Computed values

formula; symmetry; case; theory; result
CuIn₅Te₈; I4̄m2; -; r²SCAN+rVV10; "crystallographic density D_x 5.78 g/cc; energy above the lowest-energy combination of other phases -4 meV atom⁻¹; cohesive energy E_c 3.07 eV/atom"
KMnCrO4F; Pna21; -; r2SCAN meta-GGA; magnetic moment per atom 0.00 μB/atom
ZnSn₃O₆; Ia3̄; -; r2SCAN meta-GGA; "reflectance contrast between polarisations at 633 nm 0 points; average interband ε_2 from 800 to 2500 nm 4.6; ⟨σ_abs⟩/V over the 700–1350 nm band for a small sphere in H₂O 29.1 μm² per μm³; ⟨σ_abs⟩/V over the 400–700 nm band for a small sphere in H₂O 10.1 μm² per μm³"
matlockite-type BiOI; -; -; r²SCAN+rVV10 with the gap of HSE06, with independent particles; "film extinction coefficient at 248 nm 1.78; n_film(248 nm) 3.53"
SnGeS₂; Pmc2₁; -; r²SCAN+rVV10; "crystallographic density D_x 4.68 g/cc; energy above the lowest-energy combination of other phases 20 meV atom⁻¹; cohesive energy E_c 3.81 eV/atom"
V2Mo2O11; R-3m; -; DD-r²SCANH with spin-orbit coupling; calculated bandgap energy 1.82 eV
Cu₉Be₄AuSi₄B₂S₂₀; I4̄; -; r2SCAN meta-GGA; enthalpy of formation -0.63 eV/atom
NiMoN₂; P6₃/mmc; (112̄4) surface; r2SCAN meta-GGA; surface energy 2.23 J m⁻²